Simulation summary

With SG4, we obtain for magnesium sulfide (P3m1, #156) a m_e* of 0.25 m₀.

Calculations on Ba2Sc2S5 (Ima2, #46) with BLYP yield a m_e* of 0.42 m₀.

Calculations on AuVF6 (R-3, #148) with DFT (PBEsol) yield a m_e* of 3.00 m₀.

With DFT (r2SCAN), we obtain for NaLiTlPO4 (I-4, #82) a m_e* of 0.69 m₀.

Calculations on C7H9NO2Se (P1) with r2SCAN+D3(BJ) (remark: doubtful) yield a m_e* of 2.88 m₀.

Calculations on CH4N2Se (Pnma) (on the lattice of CH4N2S) with r2SCAN+D3(BJ) yield a m_e* of 1.46 m₀.

With HSE12, we obtain for Li2GeTe3 (P1) a m_e* of 0.50 m₀.

With rVV10, we obtain for CS14 (R-3m, #166) (P = 1 GPa) a m_e* of 0.47 m₀.

Calculations on PdS2Br6 (P-1) with TASK (remark: doubtful) yield a m_e* of 0.91 m₀.

With DFT (PBEsol), we obtain for LaCO (C2/m, #12) a m_e* of 1.47 m₀.

With MS-PBEl, we obtain for C2N2Se3 (Pnma, #62) a m_e* of 0.74 m₀.

Calculations on Na2InBiI6 (R3, #146) with MGGAC (remark: doubtful) yield a m_e* of 0.83 m₀.

Calculations on Cs2InCl5 (P4/mmm) with DFT (PBEsol) yield a m_e* of 0.62 m₀.

With DFT (r2SCAN), we obtain for Li2Ba2SbBi (P-6m2) (+4.5% shear strain between [0001] and [11-20]) (remark: doubtful) a m_e* of 0.38 m₀.

Calculations on cubic perovskite cesium cadmium fluoride with DFT (PBEsol) yield a m_e* of 0.40 m₀.

With EV93, we obtain for SnGe9Si2 (P-4m2, #115) (remark: doubtful) a m_e* of 0.14 m₀.

With hybrid DFT (HSE06), we obtain for BaTl2Se2O8 (R-3m, #166) a m_e* of 0.89 m₀.

Calculations on Tl3AgH4 (Imm2) (on the lattice of Cs3AgH4) with DFT (PBEsol) yield a m_e* of 0.52 m₀.

Measurements on Nb2O5 (phase not stated) find an electron mass of 3 m_e (density-of-states). Calculations on M-niobium pentoxide with DFT (PBEsol) yield a m_e* of 0.49 m₀.

With DFT (r2SCAN), we obtain for In2Sc3AlN6 (Pm, #6) a m_e* of 0.54 m₀.

With hybrid DFT (HSE06), we obtain for C14H18Br2At2N2 (P-1, #2) (uniaxial [100] strain of +0.75%) (remark: doubtful) a m_e* of 2.77 m₀.

In experiments on SiO2 (amorphous), the electron mass is 0.5 m_e (film, tunnelling effective mass, thermally grown thin oxide, Fowler-Nordheim tunnelling). Calculations on α-cristobalite silica (P41212, #92) (sheared by +4.5% between the [001] and [100] axes) with mBEEF yield a m_e* of 0.56 m₀.

Calculations on Hf3Br2Cl4 (P3m1) (-0.75% biaxial strain in the (0001) plane) with HSE06+D3 yield a m_e* of 0.56 m₀.

With HISS, we obtain for Y6UO12 (R-3) (remark: doubtful) a m_e* of 9.02 m₀.